Calculated properties

formula & case & functional & remark & result \\
\hline
freestanding (011)-oriented ZrO₂ thin film 8 cation layers thick, cut from the ferroelectric orthorhombic Pca2_1 phase & c as the polar axis, uptake of 3 H₂O per surface plus transfer of 1 H⁺ from the positive to the negative surface, cell area 38 Å² & r2SCAN+rVV10 & not checked against measurements & average M–O_3c bond length on the negative polar face 2.11 angstrom; mean net atomic charge from Bader analysis for oxygen bonded to 3 cations on the face at the negative end of the polarisation -1.32 e; mean bond length ⟨d⟩ between OH and its 1 cation neighbour on the face with negative bound charge 2.09 angstrom; mean Bader charge of OH ligands bound to 1 cation on the face at the negative end of the polarization -0.68 e; d_avg(OH–cation) for 2-fold coordination at the negative polar surface 2.22 angstrom; avg. Bader partial charge of OH (bound to 2 cations, negative polar surface) -0.72 e \\
free-standing (112) slab of tetragonal (P42/nmc) Hf₀.₅Zr₀.₅O₂ with 8 cation layers & indexed with a = 3.6 Å, b = 3.6 Å, c = 5.2 Å, Hf and Zr on alternating planes, each surface with 3 × (2 F in place of one O) per 37 Å² & r2SCAN+rVV10 & not checked against measurements; the film left that phase as it relaxed, and what it became depends on the search & mean cation–O bond length for 3-coordinate O at the surface 2.05 angstrom; mean net Bader charge of surface O coordinated to 3 metal atoms -1.30 e \\
freestanding (110)-oriented HfO₂ thin film 8 cation layers thick, cut from the ferroelectric orthorhombic Pca2_1 phase & polar axis along c, each face with 1 extra O in peroxide form per 36 Å² surface cell & r2SCAN+rVV10 & not checked against measurements & mean cation–O bond length for 3-coordinate O on the lower-vacuum-level side 2.09 angstrom; average Bader charge of O bonded to 3 cations at the surface with the lower vacuum level -1.29 e; mean bond length of peroxide O bound to 2 cations (at the face with the lower vacuum level) 2.21 Å; mean Bader charge of peroxide O bound to 2 cations (at the face with the lower vacuum level) -0.69 e \\